DFT results

DFT-HSE06 predicts that a (111)-oriented surface of SrCa5O6 (C2/m) (terminated by Ca2O2 over SrCaO2, from the bulk band edges) has a CBM depth below vacuum of -0.29 eV. DFT-r2SCAN gives a (001)-oriented surface of barium cuprate (BaCuO2) (Cmcm) (terminated by BaCuO2 over BaCuO2, pattern: 1 of 2 that end so, from the bulk band edges) a CBM depth below vacuum of 2.62 eV. DFT-r2SCAN gives a (0001)-oriented surface of SrMg2P2 (P-3m1) (terminated by Mg over P, from the bulk band edges) a CBM depth below vacuum of 2.17 eV. DFT-HSE06 predicts that a (110)-oriented surface of Cu2In2SeS3 (C2) (terminated by Cu over S, from the bulk band edges) has a CBM depth below vacuum of 4.84 eV. DFT-HSE06 predicts that the (100) surface of WO(SO4)2 (P21/c) (ending in O over O, from the bulk band edges) has a CBM depth below vacuum of 4.88 eV. DFT-HSE06 predicts that a (001)-oriented surface of Ca3Mn2O6 (I4/mmm) (terminated by O over Ca, from the bulk band edges) has a CBM depth below vacuum of 2.57 eV. DFT-r2SCAN predicts that a (001)-oriented surface of RuIn3 (P42/mnm) (terminated by half a layer of In over RuIn, from the bulk band edges) has a CBM depth below vacuum of 4.01 eV. DFT-HSE06 gives a (01-12)-oriented surface of selenate jarosite KFe3(SeO4)2(OH)6 (terminated by 2 O over 2 H, from the bulk band edges) a CBM depth below vacuum of 4.50 eV. r²SCAN+U gives a (001)-oriented surface of MnTi2O4 (I41/a) (terminated by Mn over 2 O, from the bulk band edges) a CBM depth below vacuum of 3.56 eV. DFT-HSE06 predicts that a (110)-oriented surface of rock-salt barium selenide (terminated by half a layer of BaSe over BaSe, from the bulk band edges) has a CBM depth below vacuum of 2.11 eV. In experiments on BaSe (cubic, Fm-3m), the electron affinity is 0.95 eV (298 K). r²SCAN+rVV10 gives a (110)-oriented surface of CsBrF (I4/mmm) (terminated by CsBrF over CsBrF, from the bulk band edges) a CBM depth below vacuum of 3.11 eV. DFT-HSE06 predicts that a (010)-oriented surface of Bi4MgO8 (P-1) (terminated by half a layer of Bi over O, from the bulk band edges) has a CBM depth below vacuum of 3.59 eV.